Computed values

SevenNet-0 (machine-learned potential) predicts that PNbO₄ (Cmcm) has a B_0 of 104 GPa.

GGA-PBE predicts that ordered Zr₀.₅Ti₀.₅C (P4/mmm) has a B_0 of 228 GPa.